CsCl-type YTl
functional: r2SCAN
density of states within about 0.2 eV of the Fermi level: 0.649 states/eV per atom
mean Fermi velocity: 4.317 10⁵ m/s

Ag2CuAl (P3m1)
functional: PBEsol
density of states within about 0.2 eV of the Fermi level: 0.282 states/eV per atom
mean Fermi velocity: 8.577 10⁵ m/s
shear modulus (Hill average): 37.80 GPa
Young's modulus (Hill average): 102.7 GPa
elastic constant C11: 166.4 GPa
elastic constant C12: 101.8 GPa

β-zirconium
functional: PBE
density of states within about 0.2 eV of the Fermi level: 1.819 states/eV per atom
mean Fermi velocity: 4.014 10⁵ m/s
Drude plasma energy (mean over directions): 6.361 eV
resistivity times mean free path, ρλ (mean over directions): 5.706 10⁻¹⁶ Ω m²
energy relative to the hcp structure: 82.98 meV/atom

Mo3NbN4 (P4/mmm), on the lattice of Ti3NbN4
functional: r2SCAN
density of states within about 0.2 eV of the Fermi level: 0.630 states/eV per atom

TaVN2 (tantalum vanadium nitride) (Pmm2)
functional: PBE+rVV10L
density of states within about 0.2 eV of the Fermi level: 0.093 states/eV per atom

Pt2GeSi (P4/mmm)
functional: PBE
density of states within about 0.2 eV of the Fermi level: 0.493 states/eV per atom
mean Fermi velocity: 6.638 10⁵ m/s

RbO2 (rubidium superoxide) (I4/mmm), fixed BaO2 cell
functional: LDA
density of states within about 0.2 eV of the Fermi level: 1.705 states/eV per atom
mean Fermi velocity: 1.268 10⁵ m/s
elastic constant C11: 81.29 GPa
elastic constant C12: 90.11 GPa
elastic constant C13: 11.10 GPa
elastic constant C33: 107.6 GPa

NbTi3N4 (niobium titanium nitride) (P4/mmm), fixed HfTi3N4 cell
functional: PBEsol
density of states within about 0.2 eV of the Fermi level: 0.424 states/eV per atom